compound; symmetry; system; functional; result
RbKPbSnBr2Cl4; P21/m; -; r2SCAN+rVV10; volume per atom 29.9 Å³ per atom
Ba7Sr6Hg(O2)14; P-1; gap: HSE06, wavelength: 589, thickness: 500; r2SCAN with independent particles and HSE06's gap; "absorption coefficient at 589 nm 0.00 per μm; maximum theoretical power conversion efficiency (PCE) of a solar absorber layer 500 nm thick 2.0 %; ion-clamped dielectric constant within the independent-particle approximation (IPA) 3.31; Abbe value 28.8"
Ca7Zn16GeSb16; C2/m; (441) surface; r²SCAN; surface formation energy 0.47 J/m2
KHg₂AlO₄; P2/c; -; HSE; calculated band gap 3.50 eV
LaY₃Se₄; P6₃/mmc; -; r2SCAN+rVV10; "mass density 6.05 g/cm3; energy above the convex hull of competing phases 8 meV per atom; cohesive energy per atom 5.60 eV/atom; DOS at the Fermi level 0.49 per eV per atom"
HgGa2O4; C2/m; -; r²SCAN; magnetic moment 0.00 μ_B/atom
ordered Mg₀.₂Zn₀.₈S; P3m1; (112̄1) surface; r²SCAN; surface formation energy 0.60 J/m2
Ba₂ZnN₂; I4/mmm; (101) surface; r²SCAN; surface formation energy 0.59 J/m2
WAl₃; I4/mmm; -; r²SCAN; "mass density 7.37 g/cm3; energy above the convex hull of competing phases 77 meV per atom; cohesive energy per atom 4.81 eV/atom; DOS at the Fermi level 0.60 per eV per atom"
LiSr₃YMg₇N₈; P3m1; -; r²SCAN; magnetic moment 0.00 μ_B/atom
K₄PbF₆; R3̄c; -; r2SCAN+rVV10; "modulus of rigidity 10 GPa; elastic modulus 26 GPa"
Be₂SiC₂; Pmm2; -; r²SCAN; "modulus of rigidity 215 GPa; elastic modulus 482 GPa"